[PBEsol] CNTi₂ [P4/mmm], on the lattice of Zr2CN: mean nearest-neighbor separation = 2.305 angstrom, Ti-site bond length averaged over the 6 nearest neighbours = 2.306 angstrom
[PBEsol] C₂TaVW [R3m], on the lattice of HfVWC2: mean nearest-neighbor separation = 2.131 angstrom, Ta-site bond length averaged over the 3 nearest neighbours = 2.155 angstrom
[r2SCAN] RhRu₃ [Pm-3m]: mean nearest-neighbor separation = 2.681 angstrom, unit cell dimension a = 3.791 angstrom, average bond length from Rh to its 12 closest atoms = 2.681 angstrom, average bond length from Ru to its 12 closest atoms = 2.681 angstrom
[PBEsol] CHfMoO [P3m1], on the lattice of HfMoCN: mean nearest-neighbor separation = 2.195 angstrom, O-site bond length averaged over the 6 nearest neighbours = 2.259 angstrom
[PBEsol] MoTaW₂ [P4/mmm], on the lattice of TiTaW2: mean nearest-neighbor separation = 2.751 angstrom, Mo-site bond length averaged over the 8 nearest neighbours = 2.751 angstrom
[r2SCAN] zinc-blende GeSn, +3% biaxial strain in the (001) plane, other dimensions held: mean nearest-neighbor separation = 2.707 angstrom, minimum first-shell coordination distance d_min of Sn = 2.707 angstrom, distance from Sn to its farthest first-shell neighbor = 2.707 angstrom
[PBEsol] GeC [R-3m], +3% uniaxial strain along [1-100], other dimensions held: mean nearest-neighbor separation = 1.788 angstrom, minimum first-shell coordination distance d_min of Ge = 2.017 angstrom, distance from Ge to its farthest first-shell neighbor = 2.043 angstrom
[PBEsol] CaGaHSn [P3m1], on the lattice of CaGaGeH: mean nearest-neighbor separation = 2.071 angstrom, Sn-site bond length averaged over the 3 nearest neighbours = 2.524 angstrom
[PBEsol] beta-MgPd₃ [Pm-3m], on the lattice of TiPd3: mean nearest-neighbor separation = 2.735 angstrom, Mg-site bond length averaged over the 12 nearest neighbours = 2.735 angstrom
[PBEsol] P₂Ru [Pnnm], on the lattice of RuAs2: mean nearest-neighbor separation = 2.425 angstrom, P-site bond length averaged over the 4 nearest neighbours = 2.452 angstrom
[PBEsol] frankdicksonite (BaF₂), -3% biaxial strain in the (111) plane, other dimensions held: mean nearest-neighbor separation = 2.608 angstrom, minimum first-shell coordination distance d_min of F = 2.608 angstrom, distance from F to its farthest first-shell neighbor = 2.641 angstrom
[PBEsol] Heusler GeLiPd₂ [Fm-3m], -3% uniaxial strain along [001], other dimensions held: mean nearest-neighbor separation = 2.567 angstrom, minimum first-shell coordination distance d_min of Ge = 2.567 angstrom, distance from Ge to its farthest first-shell neighbor = 2.567 angstrom
[r2SCAN] TlSe-type InTe₂Tl, on the lattice of TlInSe2: mean nearest-neighbor separation = 2.950 angstrom, Te-site bond length averaged over the 2 nearest neighbours = 2.787 angstrom
[r2SCAN] B₂NbTa [P4/mmm], on the lattice of TaNbC2: mean nearest-neighbor separation = 2.237 angstrom, B-site bond length averaged over the 6 nearest neighbours = 2.237 angstrom
[r2SCAN] AgAuPd₂Sn [P3m1], on the lattice of Pd2AuInSn: mean nearest-neighbor separation = 2.715 angstrom, Ag-site bond length averaged over the 8 nearest neighbours = 2.891 angstrom
[PBEsol] moissanite-6H (CSi), +3% uniaxial strain along [0001], other dimensions held: mean nearest-neighbor separation = 1.896 angstrom, minimum first-shell coordination distance d_min of C = 1.895 angstrom, distance from C to its farthest first-shell neighbor = 1.938 angstrom
[PBEsol] Heusler HfNi2Al [Fm-3m], on the lattice of HfNi2Ga: mean nearest-neighbor separation = 2.595 angstrom, Al-site bond length averaged over the 8 nearest neighbours = 2.595 angstrom
[PBEsol] fluorite-type NiSi₂, +4.5% shear strain between [001] and [110]: mean nearest-neighbor separation = 2.308 angstrom, minimum first-shell coordination distance d_min of Ni = 2.308 angstrom, distance from Ni to its farthest first-shell neighbor = 2.359 angstrom
[PBEsol] zinc-blende GeSi, -1.5% biaxial strain in the (001) plane, other dimensions held: mean nearest-neighbor separation = 2.374 angstrom, minimum first-shell coordination distance d_min of Ge = 2.374 angstrom, distance from Ge to its farthest first-shell neighbor = 2.374 angstrom
[PBEsol] GaIn₂N₃ [I4/mmm], on the lattice of Sc2GaN3: mean nearest-neighbor separation = 2.121 angstrom, In-site bond length averaged over the 6 nearest neighbours = 2.219 angstrom
[PBEsol] AlInN₂ [R3m], +1% biaxial strain in the (0001) plane, other dimensions held: mean nearest-neighbor separation = 1.961 angstrom, minimum first-shell coordination distance d_min of Al = 1.870 angstrom, distance from Al to its farthest first-shell neighbor = 2.000 angstrom
[r2SCAN] CTaTi [P3m1], on the lattice of TaVC: mean nearest-neighbor separation = 2.109 angstrom, Ti-site bond length averaged over the 3 nearest neighbours = 2.093 angstrom
[PBEsol] LiPbF3 [Pm-3m], on the lattice of LiBaF3: mean nearest-neighbor separation = 2.149 angstrom, Pb-site bond length averaged over the 12 nearest neighbours = 2.807 angstrom
[PBEsol] GaAlN2 [P3m1], on the lattice of InAlN2: mean nearest-neighbor separation = 2.021 angstrom, Ga-site bond length averaged over the 4 nearest neighbours = 2.050 angstrom
[PBEsol] AlCMoW [P3m1], on the lattice of WMoCSi: mean nearest-neighbor separation = 2.256 angstrom, Al-site bond length averaged over the 6 nearest neighbours = 2.590 angstrom
[PBEsol] AlIn₂P₂Sb [I-4m2], on the lattice of Ga2AlP2Sb: mean nearest-neighbor separation = 2.407 angstrom, In-site bond length averaged over the 4 nearest neighbours = 2.542 angstrom
[PBEsol] KSnSb [P63mc], on the lattice of KSnAs: mean nearest-neighbor separation = 2.989 angstrom, Sb-site bond length averaged over the 3 nearest neighbours = 2.805 angstrom
[PBEsol] CMoZr [I4₁md], on the lattice of TiMoC: mean nearest-neighbor separation = 2.040 angstrom, Zr-site bond length averaged over the 3 nearest neighbours = 2.135 angstrom
[PBEsol] B1 BaSe, -3% uniaxial strain along [111], other dimensions held: mean nearest-neighbor separation = 3.250 angstrom, minimum first-shell coordination distance d_min of Ba = 3.250 angstrom, distance from Ba to its farthest first-shell neighbor = 3.250 angstrom
[PBEsol] ClTl [Fm-3m], on the lattice of CsCl: mean nearest-neighbor separation = 3.451 angstrom, Tl-site bond length averaged over the 6 nearest neighbours = 3.451 angstrom
[PBEsol] wurtzite GaN, on the lattice of AlN: mean nearest-neighbor separation = 1.895 angstrom, Ga-site bond length averaged over the 4 nearest neighbours = 1.895 angstrom
[PBEsol] MgSSeZn [P3m1], -1.5% biaxial strain in the (0001) plane, other dimensions held: mean nearest-neighbor separation = 2.393 angstrom, minimum first-shell coordination distance d_min of Se = 2.418 angstrom, distance from Se to its farthest first-shell neighbor = 2.480 angstrom